When the (001) surface of RaCO3 (No. 11) is calculated with r2SCAN+rVV10, the ionization energy is 5.24 eV.

When the (100) surface of CdBeTe2 (P41212) is calculated with r2SCAN+rVV10, the ionization energy is 5.74 eV.

We ran DFT-r2SCAN on the (10-3) surface of Ca5Si2O8(O2) (No. 14) and found that its ionization energy is 3.72 eV.

We ran DFT-r2SCAN on the (10-14) surface of calcite-type AlBO3 and found that its ionization energy is 7.83 eV.

When the (20-1) surface of BSe (No. 12) is calculated with r2SCAN+rVV10, the ionization energy is 5.55 eV.

We ran r2SCAN+U on the (121) surface of perovskite InCrO3 and found that its ionization energy is 5.54 eV.

When the (100) surface of ordered ReSe1.5S0.5 (No. 2) is calculated with DFT-r2SCAN, the ionization energy is 5.38 eV.

When the (10-14) surface of NdCuO3 (No. 167) is calculated with r2SCAN+U (remark: 4f levels left out), the ionization energy is 6.14 eV.

When the (001) surface of Cs2MgCl4 (No. 139) is calculated with r2SCAN+rVV10, the ionization energy is 6.10 eV.

When the (0001) surface of Ba5Ru2O9I2 (No. 160) is calculated with r2SCAN+rVV10, the ionization energy is 5.42 eV.

We ran r2SCAN+rVV10 on the (010) surface of LiHTeO4 (No. 7) and found that its ionization energy is 6.87 eV.

When the (010) surface of Na2Li2ZnTeO6 (No. 12) is calculated with DFT-r2SCAN, the ionization energy is 4.44 eV.

When the (0001) surface of SrBi2O6 (No. 162) is calculated with DFT-r2SCAN, the ionization energy is 5.60 eV.

We ran r2SCAN+rVV10 on the (111) surface of SbC2N2F5 (Cmcm) and found that its ionization energy is 10.11 eV.

We ran r2SCAN+rVV10 on the (110) surface of Sr4GeTe2 (No. 55) and found that its ionization energy is 3.06 eV.

We ran r2SCAN+rVV10 on the (010) surface of In2SiS3 (P-1) and found that its ionization energy is 4.97 eV.

We ran DFT-r2SCAN on the (20-1) surface of SrCa2N2 (No. 12) and found that its ionization energy is 2.18 eV.

We ran DFT-r2SCAN on the (0001) surface of Ba5NiBi3 (No. 193) and found that its ionization energy is 2.70 eV.

We ran r2SCAN+rVV10 on the (210) surface of ScTe2 (No. 205) and found that its ionization energy is 5.13 eV.

We ran DFT-r2SCAN on the (100) surface of Ba3V4O13 (No. 15) and found that its ionization energy is 5.97 eV.

When the (111) surface of Li3InN2 (No. 206) is calculated with DFT-r2SCAN, the ionization energy is 3.33 eV.

We ran DFT-r2SCAN on the (100) surface of ordered Ga1.5Al0.5O3 (No. 11) and found that its ionization energy is 7.32 eV.

When the (100) surface of Pt2Sc2O7 (C2/c) is calculated with DFT-r2SCAN, the ionization energy is 5.47 eV.

When the (010) surface of CsAlSe2 (C2/c) is calculated with DFT-r2SCAN, the ionization energy is 4.62 eV.

We ran DFT-r2SCAN on the (110) surface of CaCdHfS4 (P4122) and found that its ionization energy is 5.98 eV.

We ran r2SCAN+U+rVV10 on the (010) surface of MoSi2O7 (No. 13) and found that its ionization energy is 8.67 eV.

We ran DFT-r2SCAN on the (0001) surface of ZnB2O4 (No. 148) and found that its ionization energy is 6.53 eV.

When the (110) surface of TiGe2O6 (No. 136) is calculated with DFT-r2SCAN, the ionization energy is 8.05 eV.

When the (001) surface of YHfF7 (No. 4) is calculated with DFT-r2SCAN, the ionization energy is 10.50 eV.

We ran DFT-r2SCAN on the (001) surface of Hf3N4 (No. 62) and found that its ionization energy is 5.58 eV.

When the (510) surface of Be2Zn3Al5As5Te5 (No. 17) is calculated with DFT-r2SCAN, the ionization energy is 5.53 eV.

We ran r2SCAN+rVV10 on the (110) surface of Na2Ge2Se5 (No. 63) and found that its ionization energy is 5.35 eV.